r2SCAN+rVV10 run on reconstructed clean β-Si3N4(0001) surface after adsorption of 12.0 Cl/nm², cell area 1.50 nm² (remark: a rebuilt layer, which a real surface needn't reach) finished: ΔV_vac relative to the unmodified surface, referenced to the bulk-like potential in the slab interior = 0.52 eV